Hg2STe [P3m1] by Stillinger-Weber (force field) → cell volume per atom 29.0 Å³ per atom
C [Fd-3m, No. 227], at 12 GPa by PBE → B0 477 GPa [measured: C (diamond, Fd-3m) at ambient pressure: bulk modulus = 442 GPa (isothermal)]
zinc-blende BeSe, at 3 GPa by PBEsol → mean phonon thermal conductivity κph at a temperature of 300 K 120.5 W m⁻¹ K⁻¹, average lattice thermal conductivity of the isotopically pure crystal at 300 K 286.3 W m⁻¹ K⁻¹
GaAl2P2Sb [P3m1, No. 156] by GW (G0W0 from PBE) → computed lowest direct band-gap energy E_dir 1.097 eV